According to ωB97X-D3(BJ), a reaction intermediate of Ta(CH3O)5 + AlCl3 → Ta(CH3O)4Cl + Al(CH3O)Cl2 (ligand exchange, gas phase) (singlet, with both the old and the new bonds) has an aluminum–oxygen distance for the bond that the reaction forms of 1.78 Å and a Mayer bond order (MBO) of the Al–O bond created during the reaction of 0.79.